Simulation summary

Formula & Space group & System & Method & Remark & Result \\
\hline
Ba2TaRuO6 & Fm-3m & In substituting for Ta, 1 in 4 & r2SCAN+D3(BJ) & - & density of states within about 0.4 eV of the Fermi energy 0.237 states/eV per atom; spin polarization near the Fermi level -93.54 %; net magnetic moment of the simulation cell (spin only) 6 μB; maximum site-projected spin moment 1.039 μB \\
CdI2-type PdTe2 & - & I_Te, x_I = 16.7% & LDA & - & density of states within about 0.4 eV of the Fermi energy 0.542 states/eV per atom \\
beta-PdCu & - & Al_Cu, 1/16 substitution & r2SCAN & - & density of states within about 0.4 eV of the Fermi energy 0.578 states/eV per atom \\
Nb2Mo2AlC3 & P63/mmc & W substituting for Mo, 25% W & TASK & - & density of states within about 0.4 eV of the Fermi energy 0.416 states/eV per atom \\
Hf2Ti3Nb3C4 & P3m1 & - & HSE06 & - & density of states within about 0.4 eV of the Fermi energy 0.510 states/eV per atom \\
Au & R-3m & - & rVV10 & - & density of states within about 0.4 eV of the Fermi energy 0.294 states/eV per atom \\
La12AgAl3 & P4/mmm & Cd substituting for Al (site 2 of 2), 1 in 6 & HISS & - & density of states within about 0.4 eV of the Fermi energy 0.997 states/eV per atom \\
body-centered cubic Na & - & neutral C_i, periodic cell with 32 atoms & r2SCAN+rVV10 & doubtful & density of states within about 0.4 eV of the Fermi energy 0.504 states/eV per atom \\